Computed values

Formula	Symmetry	System	Theory	Remark	Result
unmodified tantalum (110)	-	ordered monolayer of the phosphonic acid C6H6F9O3P (R-PO(OH)2 → RPO3H* + ½ H2, R = 1H,1H,2H,2H-perfluorohexyl), 3.26 molecules/nm², 1 per cell	r²SCAN+rVV10 on rev-vdW-DF2 geometries	not checked against measurements	reaction energy per molecule (from the uncoated surface and the gas, negative if favourable) -3.89 eV; work function of the uncoated surface 4.99 eV
α-Al₂O₃	R3̄c, rhombohedral	H-Hf pair (Hᵢ–Hf_{Al}), charge -1, spin 1/2, about C1 symmetry, nucleus: Al with 6 O at 1.83 to 2.00 Å, 2.89 Å from the atom with the most spin	DD-PBE0 on HSE06 geometries	the isotropic part lacks core polarization	isotropic ²⁷Al hyperfine coupling a 15.6 MHz; axial ²⁷Al hyperfine coupling b (A∥ = a + 2b) 0.50 MHz
surface reaction CH₂C_ads → CH₂_ads + C_ads at the Si/Ti-terminated (0001) surface of Ti₅Si₃	-	-	harmonic transition-state theory on r²SCAN+rVV10//rev-vdW-DF2	the same calculation in rev-vdW-DF2 missed its lab check on barriers; run without spin, with rev-vdW-DF2's change with spin added; the program warned about an electronic state; an adsorbed atom has sunk below the surface	log10 of the forward rate constant in s⁻¹ (200 °C) 11.7; log10 of the forward rate constant in s⁻¹ (300 °C) 12.0; log10 of the forward rate constant in s⁻¹ (400 °C) 12.2; log10 of the backward rate constant in s⁻¹ (300 °C, per site at unit coverages) -12.2
reaction Al(hfac)(CH3)* → Al(hfac)* + CH3* on Rh(100)	-	hfac: hexafluoroacetylacetonate	RPBE//rev-vdW-DF2	this method puts whole depositions too far uphill	reaction energy (each species adsorbed separately) 0.73 eV
BAs	F-43m	interstitial Be at the B core of the 90° Shockley partial, Burgers vector 1/6⟨112⟩, line along ⟨110⟩, glide plane (111), core structure: glide set, with the double-period reconstruction, one defect per 13.5 Å of line	HSE06 on r²SCAN geometries	not checked against measurements	most stable charge state (at the core, Fermi level at mid-gap) 2 e; most stable charge state (in the bulk, Fermi level at mid-gap) 2 e; transition level above the bulk valence band (+2/+1, in the bulk) 1.26 eV; transition level above the bulk valence band (+1/0, in the bulk) 1.63 eV
W₂C	P3̄1m, trigonal	migration of the F interstitial, along the fastest diffusion direction, in the (001) plane	RPBE + harmonic transition-state theory on rescaled r²SCAN geometries and vibrations	not checked against measurements; most of the impurity would be trapped at vacancies, so a measured diffusivity would be lower; reaching this path from the most stable site may cost more	log10 of the diffusivity in m²/s (100 °C) -21.4; log10 of the diffusivity in m²/s (400 °C) -14.8; log10 of the diffusivity in m²/s (800 °C) -11.8; activation energy of diffusion (Arrhenius slope at 400 °C) 1.09 eV; log10 of the diffusion prefactor D0 in m²/s (400 °C) -6.6
zinc-blende InP	F4̄3m, cubic	N-Mg pair (NP–MgIn), charge -1, C3v symmetry, local vibrational mode: the 2nd highest of 4, 2-fold degenerate	r²SCAN	-	isotope shift of the harmonic wavenumber (¹⁵N in place of ¹⁴N at the defect's N) -14.3 cm-1
quartz (SiO₂)	P3₂21, trigonal	Li-C pair (Liᵢ–C_{O}), charge 0, spin 1/2, about C1 symmetry, nucleus: O with 2 Si at 1.61 to 1.62 Å, 2.81 Å from the atom with the most spin	HSE06	-	principal ¹⁷O hyperfine value (smallest in size) -5.97 MHz; principal ¹⁷O hyperfine value (middle in size) -6.03 MHz; principal ¹⁷O hyperfine value (largest in size) -17.5 MHz; core-polarization part of the isotropic ¹⁷O hyperfine coupling 2.81 MHz
perovskite (CaTiO₃)_8 cell with 1 O missing and Zn occupying 1 of the Ti positions	-	space group P1, fully optimized lattice, most stable atomic arrangement found	PBEsol	not checked against measurements	lowest zone-center optical phonon (39-atom cell, no LO-TO splitting) 53 cm-1; highest zone-center optical phonon (39-atom cell, no LO-TO splitting) 848 cm-1
otherwise clean GaAs(110)	-	reaction PH3(g) + Cl* → PH2* + HCl(g) (exchange with a surface group; the molecule's H atom bonds to the surface group's Cl atom, and the rest of the molecule stays on the surface) at a surface Ga atom, a neighbouring As bears H, 1.35 nm² cell	ωB97M-V//r²SCAN+rVV10	not checked against measurements; a lower path may exist; the barrier may be largely the molecule's release from another site	activation barrier (from the adsorbed state) 1.87 eV; transition-state energy (relative to the separated reactants) 0.85 eV; reverse barrier (from the adsorbed products) 0.06 eV; overall barrier (largest rise from any state to a later one, desorption included) 2.12 eV
MgZn₇Se₈	F4̄3m, cubic	Pt substituting for Mg (PtMg), ordered alloy	G0W0 from r²SCAN + r²SCAN relaxation energies	spin-orbit coupling matters here, and is left out; less sure for a partly filled d or f shell; a charge may not be stable; the host's gap may be too narrow; not converged with the cell's size; not checked against measurements	transition level above valence band (-1/-2) 2.52 eV
bare Ir(111)	-	ordered monolayer of the thiol C11H25NS (R-SH → RS* + ½ H2, R = 11-aminoundecyl), 4.49 molecules per nm², 2 per cell	rev-vdW-DF2	not checked against measurements; a thicker slab probably binds a little more strongly	reaction energy per molecule (from the uncoated surface and the gas, negative if favourable) -2.72 eV; reaction energy per area (from the uncoated surface and the gas, negative if favourable) -12.2 eV/nm²
Cu(111) (clean)	-	band of the skeletal bend at CH bonded to two C and Ru (mixed with the antisymmetric Ru-C stretch of CH bonded to two C and Ru; 2 modes per cell) at the reacting site after the step RuCp2 → Ru(C5H5)* + C5H5*, 0.9 nm² surface cell	r²SCAN+rVV10	not checked against measurements; the product may have lower forms	infrared intensity (per cell, field normal to the surface) 0.1 km/mol
lone Al adatom on TiN(111) with F filling all the sites that the next N layer would occupy	-	-	transition-state theory on r²SCAN+rVV10	this method missed its lab check on barriers; the adatom is metastable, as it's lower once it enters or rearranges the surface; an idealized termination	rate per path of hopping in the easiest direction (25 °C) 8.7e+10 s⁻¹
HfO2	Pca21	Mg on Hf's site next to Zr on Hf's site, in its lowest form at each charge	HSE06	not checked against measurements	change in formation energy at a hydrostatic volume change of -1.5% (charge -2, Fermi level at the valence band top) 58 meV; change in formation energy at a hydrostatic volume change of +1.5% (charge -2, Fermi level at the valence band top) -60 meV; change in formation energy at -2% biaxial strain in the (001) plane (charge -2, Fermi level at the valence band top) -20 meV; change in formation energy at +2% biaxial strain in the (001) plane (charge -2, Fermi level at the valence band top) -77 meV; change in formation energy at -1% strain under uniaxial stress along [100] (charge -2, Fermi level at the valence band top) -30 meV; change in formation energy at +1% strain under uniaxial stress along [100] (charge -2, Fermi level at the valence band top) 23 meV
individual Ag atom on the (100) surface of Ni	-	-	RPBE	-	distance to the nearest Ni atom (at its lowest site) 2.66 Å; height above the clean surface's outermost atom (at its lowest site) 1.98 Å; Bader charge (at its lowest site) -0.01 e; magnitude of its Hirshfeld spin moment (at its lowest site) 0.02 μB
silicon dangling bond back-bonded to three silicon atoms near the interface of HfO₂ with Si(001)	-	0.6 Å into the Si from interface 1, the upper (001) face of Si against HfO2, total charge +1, reaction: Si-H → bare Si + H in a nearby bond	HSE06	one path at one site in one model; this method missed its lab check	energy of the transition state relative to the neutral passivated site alone and a hole at the valence edge of Si 2.16 eV; energy of the final state relative to the neutral passivated site alone and a hole at the valence edge of Si 1.19 eV
elementary step MoOF₄* → MoF₄* + O* on B-covered Mo(110) with 23.2 preadsorbed B atoms per nm²	-	supercell area of 1.12 nm²	rev-vdW-DF2	this method missed its lab check on clean surfaces' barriers; DFT didn't follow the whole path	energy of the transition state relative to the gas-phase reactant -0.24 eV; energy of the transition state less that on the clean surface, both relative to the gas 3.24 eV
gaseous MnCp(CO)(OH2)⁺	-	cation of: aqua(carbonyl)(cyclopentadienyl)manganese	ωB97M-V//ωB97X-D3(BJ)	-	ground-state spin multiplicity 6
Ru	Fm3̄m, cubic	tensile loading in the [211] direction, uniaxial stress state	r²SCAN	this method missed its lab check; in r2SCAN an instability sets in before the peak	ideal tensile strength (first peak of the true stress) 47.6 GPa; ratio of the ideal strength to the Young's modulus 0.094
bare La₂O₃(0001) in its hexagonal polymorph	-	ordered monolayer of the sulfonic acid C8H18O3S (R-SO3H → RSO3* + H*, R = octyl, H* on a surface anion), 3.74 molecules/nm², 2 per cell	rev-vdW-DF2	includes a rearrangement of the surface	number of gauche bonds in the tails 0 per cell; mean number of bonds to the surface 4 per molecule; mean bond length from the molecule's O to the surface's La 2.80 Å
first TS of In-N cleavage (InN cluster model InF₂(H₂O)-NHIn(OH)₂(H₂O), etching species F⁻, aqueous)	-	3 further explicit waters, etchant at 1 mol/L, a path on which the metal first binds the new group; at this point: In-F forms	B3LYP-D4/C-PCM	-	In-N distance (bond to the leaving group) 2.194 Å; magnitude of the imaginary frequency 94 cm-1; In-F distance (forming bond) 2.828 Å; angle between the forming bond and the bond to the leaving group 73 degrees
rutile TiO₂	P4₂/mnm, tetragonal	Mn substituting for Ti (MnTi), net spin moment: 4 μB for charge +1, 3 μB for charge 0	DD-r²SCAN	the same atoms are lower as another defect; depends on the cell's size; such values missed their lab check	vertical emission energy if radiative (electron capture at charge +1) 1.96 eV
F-passivated 2×1 Si(100) surface with each dimer atom capped by a single F	-	one impact of a neutral 5 eV F atom, incidence normal to the surface, impact site 0.1 Å from the uppermost Si atom, passing 0.59 Å from F sitting 1.5 Å above the top and 0.10 Å from Si sitting at the top, target at 0 K, taken at the strongest force on the projectile	r²SCAN+rVV10 on r²SCAN geometries	not checked against measurements; one trajectory, not a mean	potential energy (relative to the slab at rest and the projectile far away) 0.06 eV
wurtzite GaN	P63mc	B on Ga's site next to a vacancy of Ga, charge 0, C1 symmetry, local vibrational mode: the 6th highest of 6, mostly of atoms other than the defect's B, in a phonon gap	r²SCAN	the ground state's spin is unsure	share of the mode's kinetic energy (on an N 1.59 Å from the defect's B) 0.53; share of the mode's kinetic energy (on the defect's B) 0.09; share of the mode's kinetic energy (on a nearby Ga) 0.07; share of the mode's kinetic energy (on an N 1.65 Å from the defect's B) 0.06
the reaction Mo(cyclo[CCHCHCHCH])(Cp)* → Mo(Cp)* + cyclo[CCHCHCHCH]* on Si-terminated tetragonal MoSi2(112)	-	-	harmonic transition-state theory on r²SCAN+rVV10//rev-vdW-DF2	the same calculation in rev-vdW-DF2 missed its lab check on barriers; an adsorbate's ring lies on the surface, and has nearly left its metal	log10 of the forward rate constant in s⁻¹ (200 °C) 7.9; log10 of the forward rate constant in s⁻¹ (300 °C) 9.0; log10 of the forward rate constant in s⁻¹ (400 °C) 9.7
a-GaZnO (Ga:Zn = 5:1)	-	Ga atom (bonded to 5 O; 3.68 Å from the defect) at an O vacancy holding one H (charge +1; as H on metal; the missing O was bonded to 3 Ga and 1 Zn; nearest metals Ga at 1.7 Å, Ga at 2.1 Å, Ga at 2.3 Å, Zn at 2.8 Å and Ga at 3.5 Å)	r²SCAN	such values missed their lab check; a learned potential made the glass	quadrupole coupling C_Q of ⁷¹Ga 13.9 MHz; field-gradient asymmetry η 0.41
CH₃N(CH₂)CH₃* dissociating to CH₃N(CH)CH₃* + H* on Al/Cu-terminated θ-CuAl₂(101)	-	-	rev-vdW-DF2	this method missed its lab check	activation barrier from the adsorbed reactant 1.12 eV
fluorine-terminated bixbyite-type In₂O₃(111) with a F surface density of 3.4 nm⁻²	-	reaction In* + 3 F* + 2 Hdmae(g) → In vacancy + InF(dmae)2(g) + 2 HF(g) (dmae = 2-dimethylaminoethoxide) at a top In atom (originally bonded to 3 O and 3 F), 1.78 nm² supercell	ωB97M-V//r²SCAN+rVV10	r2SCAN+rVV10 missed its lab check on which materials etch	overall reaction energy per atom removed 5.33 eV
bare (0001) surface of β-Si₃N₄	-	band of the rock of CH3 bonded to C (mixed with the rock of CH2 bonded to C and N; the 3rd highest in wavenumber of 3 such; one mode per cell) at the reacting site after the step Hf(NEtMe)4 → Hf(NEtMe)3* + NEtMe*, 1.5 nm² surface cell	rev-vdW-DF2	such values missed their lab check in r2SCAN+rVV10; the product may have lower forms	harmonic wavenumber 773 cm-1
3C-SiC	F-43m	B on Si's site next to B on Si's site, 3C polytype, charge -1, spin 1/2, about Cs symmetry, nucleus: B with 3 C at 1.65 to 1.66 Å, part of the defect, 2.48 Å from the atom with the most spin	HSE06	in a test radical the isotropic part was over 25% off the all-electron value	isotropic ¹¹B hyperfine coupling a -3.53 MHz; axial ¹¹B hyperfine coupling b (A∥ = a + 2b) 3.64 MHz
beta-Ga₂O₃	C2/m, monoclinic	Mg-Ge pair (MgGa–GeGa), charge +1, spin 1/2, on the Ga site with 4 O at a mean 1.84 Å and the Ga site with 6 O at a mean 2.00 Å, about C1 symmetry, nucleus: Ga with 4 O at 1.82 to 1.91 Å, 3.27 Å from the atom with the most spin	HSE06	the isotropic part lacks core polarization	principal ⁶⁹Ga hyperfine value (smallest in size) -38.5 MHz; principal ⁶⁹Ga hyperfine value (middle in size) -39.8 MHz; principal ⁶⁹Ga hyperfine value (largest in size) -40.6 MHz